DFT results

* Ag₂HgSnTe₄ (116) surface (space group I4̄): r2SCAN+rVV10 (remark: perhaps lowered by a distortion) surface energy 0.42 J/m2
* Y₂CS (space group R3̄m): QSGW least direct gap by QSGW 0.92 eV
* TiSi₁₇N₂₄ (space group Pm): r²SCAN formation energy -1.28 eV/atom
* CsCuS₄ (120) surface (space group P2₁2₁2₁): r²SCAN (remark: perhaps lowered by a distortion) surface energy 0.27 J/m2
* IrNb15N16 (space group Fmm2), no spin: r²SCAN density 8.74 g/cm³, cohesive energy 6.78 eV/atom, states at Fermi level 0.215 per eV per atom
* V₇In (space group I4/mmm): r²SCAN formation energy -0.01 eV/atom
* Ca₅Si₂N₆ (112) surface (space group C2/c): r2SCAN+rVV10 surface energy 1.40 J/m2
* Pt₂AuH₂ (space group I4/mmm): r²SCAN formation energy 0.12 eV/atom